Computed values

Task: estimate the PBEsol result for SrLa2AlO (P4/mmm).
Answer: energy of formation -1.28 eV per atom